Simulation summary

(10$\bar{1}$0)-oriented Pb$_3$SnS$_4$ surface (space group #166), thickness t = 6.0 Å / HSE / electron affinity 4.13 eV
(100)-oriented PdAg$_3$ surface (space group #59), thickness t = 4.7 Å / GGA-PBEsol / calculated band gap 0.00 eV
(11$\bar{2}$0)-oriented Ba$_2$CaAu surface (space group #160), thickness t = 6.7 Å / r2SCAN+SOC / work function 2.47 eV
La$_3$SnO$_2$ (space group #139), P$_{O}$, 1 out of 10 / HSE / density of states within about 0.4 eV of the Fermi level 0.275 states/eV per atom
Fe3Ir (space group Pmmn), (100) surface, 4.0 Å film / HISS (remark: doubtful: the result may owe much to the strain of another method's geometry) / work function 4.91 eV
CsSnFBr$_2$ (space group #2), Br$_{i}^{0}$, 30-atom simulation cell / HSE / calculated widest gap near the Fermi level 2.213 eV / calculated gap between filled and empty levels 1.055 eV / net spin moment of the cell 1 μB / largest spin moment on one atom 0.145 μB
NbSeSI$_2$ (space group #2), two-dimensional (2D) nanosheet, 2 ML / HSE06+D3 / cleavage energy 0.19 J/m²
(100)-oriented potassium difluorodioxoiodate surface (space group #29), thickness t = 8.3 Å / r2SCAN+D4 / calculated band gap 4.62 eV
RhCu$_2$Al$_4$ (space group #65), V$_{Al}^{0}$ (12-fold site), 42-atom simulation cell / GGA-PBEsol / density of states within about 0.4 eV of the Fermi level 0.266 states/eV per atom
LaW2Si2C (space group P4/mmm), Al substituting for Si, 1 in 8 / r²SCAN / density of states within about 0.4 eV of the Fermi level 0.413 states/eV per atom
(311)-oriented PtCu$_3$ surface (space group #221), thickness t = 4.4 Å / r²SCAN / work function 4.96 eV
(110)-oriented PdAgZn$_2$ surface (space group #225), thickness t = 10.8 Å / r²SCAN / mean distance to the nearest neighbour 2.614 Å / distance between the film's outermost nuclei 8.823 Å / shortest distance between two atoms 2.544 Å
BaAg$_2$Ge$_2$, film with its surfaces parallel to the (100) planes, thickness t ≈ 9 Å / HSE / work function 3.65 eV
FrPbF$_3$ (space group #221) / DSH / calculated widest gap near the Fermi level 5.516 eV / calculated gap between filled and empty levels 5.516 eV
BaMn$_2$PAs (space group #107) / r²SCAN / spin polarisation near the Fermi level 6.10 % / largest spin moment on one atom 2.957 μB
SrAg$_2$Zn (space group #160) / SevenNet-l3i5 (machine-learned potential) (remark: without LO-TO splitting) / highest zone-center phonon 148 cm⁻¹
Ba3In2Ge4 (space group C2/m), Sb substituting for Ge (next to 3 In), 1 in 12 / r²SCAN / substitution energy -0.42 eV
Cu2SiSe3 (space group Imm2), neutral Se-on-Cu antisite, 30-atom cell, from the pure elements / r²SCAN / formation energy 2.09 eV
RuCo (space group #166), Ag$_{Ru}$ (next to 6 Co and 6 Ru), 6.25% Ag substitution / GGA-PBEsol / density of states within about 0.4 eV of the Fermi level 1.361 states/eV per atom / spin polarisation near the Fermi level -13.40 % / net spin moment of the cell 18.2 μB / largest spin moment on one atom 1.666 μB
Y$_2$SiSe (space group #123), V$_{Y}^{0}$ (next to 2 Se and 4 Si), 32-atom simulation cell, with respect to the elemental phases / GGA-PBEsol / formation energy 5.05 eV
Sn$_3$Ge$_2$S$_2$Se$_8$ (space group #8), two-dimensional (2D) nanosheet, 2 ML / HSE06+D3 (remark: doubtful) / ionization energy 6.44 eV
ScCo$_4$Sb$_2$ (space group #136), Nb$_{Sc}$, 1 out of 4 / r²SCAN / substitution energy 2.04 eV
Sc$_2$Pd$_2$Sn (space group #127), Ga$_{Sn}$, 1 out of 6 / r²SCAN / lattice constant a 7.465 Å / lattice constant c 3.375 Å / mean distance from the doped site to its 14 nearest neighbours 3.133 Å / change in volume per atom -0.905 %
MgGa5 (space group C2/m), (010) surface, 8.0 Å film / HSE / work function 4.22 eV